ZrNiAl-type GdPdAl; HSE06; electronic density of states near the Fermi level (within about 0.2 eV): 0.553 states/eV per atom; spin polarization near the Fermi level: 5.61 %; c11: 117.7 GPa; c12: 54.45 GPa; c13: 105.5 GPa; c33: 86.94 GPa